When the splitting of a free InCl2Br molecule into neutral InClBr and Cl fragments is calculated with CCSD(T)//ωB97X-D3(BJ) (remark: not checked against measurements), the bond dissociation energy at 0 K is 3.66 eV.
We ran PBE0-D3(BJ)//ωB97X-D3(BJ) on the gas-phase dissociation Co(C2Me2)(CO)(NO) → Co(C2Me2)(CO) + NO (C2Me2: 2-butyne) (remark: not checked against measurements) and found that its bond dissociation energy at 0 K is 2.11 eV.
When the splitting of a free MoCl6 molecule into neutral MoCl5 and Cl fragments is calculated with ωB97M-V//ωB97X-D3(BJ) (remark: not checked against measurements; far from the other functionals), the bond dissociation energy at 0 K is 0.92 eV.
When the gas-phase dissociation pyrazole → C3H3N2 (SMILES C1=C[N]N=C1) + H is calculated with r²SCAN-D4//ωB97X-D3(BJ) (remark: not checked against measurements), the bond dissociation energy at 0 K is 4.56 eV.
We ran ωB97M-V//ωB97X-D3(BJ) on the reaction AsH(OH)(g) → AsH(g) + OH(g) (remark: not checked against measurements) and found that its bond dissociation energy at 0 K is 3.27 eV.
When the splitting of a free IrO2 molecule into neutral IrO and O fragments is calculated with ωB97M-V//ωB97X-D3(BJ) (remark: not checked against measurements; unsure, as CCSD(T) disagrees; includes a large, rough spin-orbit shift; a ground state's spin is unsure), the bond dissociation energy at 0 K is 5.23 eV.
We ran ωB97M-V//ωB97X-D3(BJ) on the gas-phase dissociation RuBr2(CO)3 → RuBr2(CO)2 + CO (remark: not checked against measurements) and found that its bond dissociation energy at 0 K is 1.21 eV.
We ran r²SCAN-D4//ωB97X-D3(BJ) on the gas-phase dissociation AlH2(OiPr) → AlH2 + OiPr (remark: not checked against measurements) and found that its bond dissociation energy at 0 K is 4.73 eV.
When the splitting of a free TiF4 molecule into neutral TiF3 and F fragments is calculated with ωB97M-V//ωB97X-D3(BJ) (remark: not checked against measurements), the bond dissociation energy at 0 K is 5.57 eV.
When the gas-phase dissociation InCl2(NHtBu) → InCl(NHtBu) + Cl is calculated with r²SCAN-D4//ωB97X-D3(BJ) (remark: not checked against measurements), the bond dissociation energy at 0 K is 3.75 eV.
We ran r²SCAN-D4//ωB97X-D3(BJ) on the splitting of a free GaClI molecule into neutral GaCl and I fragments (remark: not checked against measurements) and found that its bond dissociation energy at 0 K is 1.12 eV.
When the splitting of a free WSF3 molecule into neutral WF3 and S fragments is calculated with PBE0-D3(BJ)//ωB97X-D3(BJ) (remark: not checked against measurements; a ground state's spin is unsure), the bond dissociation energy at 0 K is 4.91 eV.
When the gas-phase dissociation Ru(allyl)I(CO)2 → Ru(allyl)(CO)2 + I is calculated with r²SCAN-D4//ωB97X-D3(BJ) (remark: not checked against measurements), the bond dissociation energy at 0 K is 2.25 eV.
We ran B2GP-PLYP-D3(BJ)//ωB97X-D3(BJ) on the gas-phase dissociation GeCl3(OSiMe3) → GeCl2(OSiMe3) + Cl (remark: not checked against measurements) and found that its bond dissociation energy at 0 K is 3.89 eV.
When the splitting of a free AlFCl2 molecule into neutral AlFCl and Cl fragments is calculated with ωB97M-V//ωB97X-D3(BJ) (remark: not checked against measurements), the bond dissociation energy at 0 K is 5.03 eV.
We ran ωB97M-V//ωB97X-D3(BJ) on the splitting of a free AlCl(OSiH3) molecule into neutral Al(OSiH3) and Cl fragments (remark: not checked against measurements) and found that its bond dissociation energy at 0 K is 2.80 eV.